Compound, System, Theory, Remark, Formation energy at the electrode's Fermi level (against O2 molecules) [eV], Scavenging energy to move this site's O into the electrode (negative if favourable) (between the electrode's inner atoms) [eV], Scavenging energy to move this site's O into the electrode (negative if favourable) (in a vacancy of N that the electrode already has) [eV], Energy to move this site's O to the nearer interface (negative if favourable) [eV]
an O vacancy in a stack of amorphous HfO2 between TiN(001) electrodes, "2.0 Å from the electrode's outer plane at interface 1, at a site bonded to 2 Hf + 1 Ti, 8.6×10¹³ per cm²", HSE, one site in one model; not checked against measurements, 5.72, 7.38, 1.69, 1.72